{"formula": "AuZn4Zr", "sg": "P6/mmm", "xc": "DFT (LDA)", "volume [Å³ per atom]": 15}